Formula	Case	Functional	Remark	Hill average of the bulk modulus, KH [GPa]	Arithmetic mean of the Voigt and Reuss shear moduli [GPa]
polar orthorhombic (Pca21) Hf0.5Zr0.5O2 with La on 12.5% of the cation sites, Ge on 6.25% of the cation sites and compensating vacancies on 3.12% of the O sites	stress-free, one quasi-random Hf13Zr13La4Ge2O62 cell	HSE06	not checked against measurements; the polar phase is strongly distorted	175	73